Calculated properties

Al2AsSb (P3m1), (11-20) surface, 6.3 Å film
functional: DFT-HSE06
calculated band gap: 1.26 eV